{"formula": "gaseous MoO2Cl(OEt)⁺", "case": "doublet, cation of: chloro(ethoxo)dioxomolybdenum", "xc": "ωB97X-D3(BJ)", "remark": "the ion is at best metastable", "widest angle at molybdenum between two Mo–O bonds [°]": 107}